Simulation summary

Q: What does r2SCAN give for iridium-193 Mössbauer spectra of V-Cr-Ir compound V5Cr4Ir in P4/mmm?
A: The δ_IS (Ir, rel. to Ir metal) is 1.29 mm/s.